CaPbF4 (space group R-3m) was studied in LDA, where its calculated E_g^dir equals 4.766 eV.
ZrVMoSi6 (space group P2) was studied in rev-vdW-DF2, where its DOS within ~0.2 eV of E_F equals 0.365 states/eV per atom.